- Nb₂CoNi₂Si₄ (space group No. 156): PBEsol ΔEf -0.27 eV per atom